DFT results

Crystal & System & Method & Remark & VIE [eV] & IE_ad [eV] & Electron affinity (vertical) [eV] & Adiabatic EA [eV] & Vertical detachment energy of the anion [eV] \\
\hline
gaseous MoCl5(thf) & name: pentachloro(tetrahydrofuran)molybdenum & PBE0-D3(BJ)//ωB97X-D3(BJ) & not checked against measurements & 8.55 & 8.42 & 3.42 & 3.73 & 3.88 \\